Sc3MgRh (space group C2/m) was studied in r2SCAN, where its mean Bader charge on scandium atoms equals 1.07 e, its mean Bader charge on magnesium atoms equals -0.19 e and its mean Bader charge on rhodium atoms equals -2.88 e.
Within r2SCAN, Pd9PtSb2 (space group P4/mmm) is found to have a mean Bader charge on palladium atoms of -0.12 e, a mean Bader charge on platinum atoms of -0.29 e and a mean Bader charge on antimony atoms of 0.68 e.
Mg2Co5SiB2 (space group P4/mbm) was studied in r2SCAN, where its mean Bader charge on magnesium atoms equals 1.61 e, its mean Bader charge on cobalt atoms equals -0.48 e, its mean Bader charge on silicon atoms equals 0.19 e and its mean Bader charge on boron atoms equals -0.51 e.
Within r2SCAN+rVV10, CsK2TeCl (space group Cmcm) is found to have a mean Bader charge on cesium atoms of 0.83 e, a mean Bader charge on potassium atoms of 0.78 e, a mean Bader charge on tellurium atoms of -1.51 e and a mean Bader charge on chlorine atoms of -0.87 e.
Within r2SCAN, Sr2Ga5Ge3 (space group P-4m2) is found to have a mean Bader charge on strontium atoms of 1.41 e, a mean Bader charge on gallium atoms of -0.26 e and a mean Bader charge on germanium atoms of -0.50 e.
Within r2SCAN, La2AuGe2 (space group C2/m) is found to have a mean Bader charge on lanthanum atoms of 1.45 e, a mean Bader charge on gold atoms of -1.12 e and a mean Bader charge on germanium atoms of -0.89 e.
Y16Mg3Rh4Al (space group R3m) was studied in r2SCAN, where its mean Bader charge on yttrium atoms equals 1.03 e, its mean Bader charge on magnesium atoms equals -0.64 e, its mean Bader charge on rhodium atoms equals -2.77 e and its mean Bader charge on aluminum atoms equals -3.04 e.
Gd2Sc2Si2C (space group I4/mmm) was studied in r2SCAN, where its mean Bader charge on gadolinium atoms equals 1.57 e, its mean Bader charge on scandium atoms equals 1.60 e, its mean Bader charge on silicon atoms equals -2.10 e and its mean Bader charge on carbon atoms equals -2.14 e.
Fe6NiGe6 (space group Immm) was studied in r2SCAN, where its mean Bader charge on iron atoms equals 0.18 e, its mean Bader charge on nickel atoms equals 0.13 e and its mean Bader charge on germanium atoms equals -0.20 e.
CaSc2Pd3 (space group P4/mmm) was studied in r2SCAN, where its mean Bader charge on calcium atoms equals 1.32 e, its mean Bader charge on scandium atoms equals 1.60 e and its mean Bader charge on palladium atoms equals -1.51 e.
La2NiMnO6 (space group P21/c) was studied in r2SCAN+U, where its mean Bader charge on lanthanum atoms equals 2.16 e, its mean Bader charge on nickel atoms equals 1.35 e, its mean Bader charge on manganese atoms equals 1.97 e and its mean Bader charge on oxygen atoms equals -1.27 e.
Within r2SCAN, BaY2Ni4Ga2 (space group C2/m) is found to have a mean Bader charge on barium atoms of 1.07 e, a mean Bader charge on yttrium atoms of 1.56 e, a mean Bader charge on nickel atoms of -0.82 e and a mean Bader charge on gallium atoms of -0.46 e.
YSc2AlN (space group P4/mmm) was studied in r2SCAN, where its mean Bader charge on yttrium atoms equals 1.49 e, its mean Bader charge on scandium atoms equals 1.44 e, its mean Bader charge on aluminum atoms equals -2.28 e and its mean Bader charge on nitrogen atoms equals -2.08 e.
vacancy-ordered double perovskite Cs2TeCl6 (space group Fm-3m) was studied in r2SCAN+rVV10, where its mean Bader charge on cesium atoms equals 0.88 e, its mean Bader charge on tellurium atoms equals 1.82 e and its mean Bader charge on chlorine atoms equals -0.60 e.
Rb2LiGaF6 (space group R-3m) was studied in r2SCAN, where its mean Bader charge on rubidium atoms equals 0.91 e, its mean Bader charge on lithium atoms equals 0.92 e, its mean Bader charge on gallium atoms equals 2.17 e and its mean Bader charge on fluorine atoms equals -0.82 e.
Y2Ta4Al3C3 (space group C2/c) was studied in r2SCAN, where its mean Bader charge on yttrium atoms equals 1.63 e, its mean Bader charge on tantalum atoms equals 1.11 e, its mean Bader charge on aluminum atoms equals -0.57 e and its mean Bader charge on carbon atoms equals -1.99 e.